Computed values

When ZrAg₂Rb₂Se₂S₂ [C2, #5] is calculated with r²SCAN+rVV10, the quadrupole coupling size (Zr) is 5.53 MHz, the highest NQR line (Zr) is 1.53 MHz, the field gradient Vzz (Se) is 10.7 ×10²¹ V/m², the field gradient's asymmetry (Se) is 0.85, the field gradient Vzz (S) is 5.93 ×10²¹ V/m² and the field gradient's asymmetry (S) is 0.51.
We ran r²SCAN+rVV10 on MnRb₂Se₂ [Ibam, #72] and found that its quadrupole coupling size (Mn) is 12.1 MHz, its highest NQR line (Mn) is 3.62 MHz, its field gradient Vzz (Se) is -6.02 ×10²¹ V/m² and its field gradient's asymmetry (Se) is 0.32.
When AmO₃H₃ [P6₃/m, #176] is calculated with DFT (r2SCAN), the quadrupole coupling size (H) is 0.314 MHz and the highest NQR line (H) is 0.236 MHz.
When Ti₂MnBa₃O₉ [P3̄m1, #164] is calculated with r²SCAN+U, the quadrupole coupling size (Ti) is 0.237 MHz and the highest NQR line (Ti) is 0.051 MHz.